First-principles data

We ran SCAN on rock-salt NaCl (at a pressure of 6 GPa) and found that its calculated smallest direct gap is 6.771 eV. Measurements on NaCl (cubic, Fm-3m) at ambient pressure find a band gap of 8.8 eV.